formula & symmetry & functional & E_surf [J/m2] \\
\hline
Al₃LaZn(100) surface & No. 107 & DFT-r2SCAN & 1.10 \\